Computed values

| formula | symmetry | method | remark | result |
|---|---|---|---|---|
| monoclinic BiScO3(010) grown on cubic GaAs(110) | - | r2SCAN+rVV10 with HSE06 band edges | - | valence band step from GaAs to BiScO3 -1.93 eV; conduction band step from GaAs to BiScO3 0.355 eV |
| Mo0.75W0.25Te2 on PtSe2 | - | r2SCAN+rVV10 | - | interlayer adhesion energy 16.2 meV/Å^2; vdW gap width 3.66 Å; interface dipole barrier -0.190 eV |
| rhombohedral Ba3Nb2O8(01-12)/tetragonal CuGaS2(101) junction | - | r2SCAN+rVV10 | - | interfacial work of separation 0.904 J/m²; smallest cross-interface atomic separation 1.84 Å; potential step due to the interface dipole -1.69 eV |
| 3C-Ag(110)/delafossite PtCoO2(01-12) junction, lattice match 2 | - | r2SCAN+rVV10 | - | interfacial work of separation 1.66 J/m²; smallest cross-interface atomic separation 2.50 Å; contact potential difference Φ(Ag) − Φ(PtCoO2) -0.829 eV |
| 4H-SiC–Ta0.9La0.1O2.4 interface | - | r2SCAN with hybrid band edges | a learned potential made the glass; this method failed a lab check: barrier for electrons | conduction band step from 4H-SiC to Ta0.9La0.1O2.4 0.404 eV |
| Cmmm Nb5B6(010) on F-43m AlAs(110) | - | r2SCAN+rVV10 | - | smallest cross-interface atomic separation 2.56 Å; potential step due to the interface dipole -0.536 eV |
| orthorhombic Sn2S3(101) contacted by cubic Ir(110) | - | r2SCAN+rVV10 with HSE06 band edges | this method failed a lab check: a barrier's change between two metals on one substrate | n-type SBH 0.444 eV; p-type SBH 0.780 eV |
| cubic InP(110)/tetragonal LaOF(100) junction | - | r2SCAN+rVV10 | - | interfacial work of separation 1.22 J/m²; smallest cross-interface atomic separation 2.18 Å; potential step due to the interface dipole 2.57 eV |
| Ni2Mn | I4_1/amd | r²SCAN | the magnetic order is undecided | net magnetization 1.6 μ_B/atom |
| rhombohedral BaSiF6(10-10) grown on tetragonal Sr4P2O(001) | - | r2SCAN+rVV10 with HSE06 band edges | - | valence band step from Sr4P2O to BaSiF6 -6.23 eV; conduction band step from Sr4P2O to BaSiF6 2.18 eV |
| Zn0.5Cd0.5S0.5625Te0.4375/CdS0.4375Se0.5625 on MgSe(110) | - | HSE06 + spin-orbit coupling | - | conduction band step from Zn0.5Cd0.5S0.5625Te0.4375 to CdS0.4375Se0.5625 -0.423 eV; valence band step from CdS0.4375Se0.5625 to Zn0.5Cd0.5S0.5625Te0.4375 0.429 eV; computed bandgap of Zn0.5Cd0.5S0.5625Te0.4375 1.62 eV; computed bandgap of CdS0.4375Se0.5625 1.63 eV |
| face-centered cubic Pt(110)/tetragonal AlInAs2(112) [zincblende (110)] junction, lattice match 3 | - | r2SCAN+rVV10 | this method failed a lab check: work of separation | interfacial work of separation 3.13 J/m² |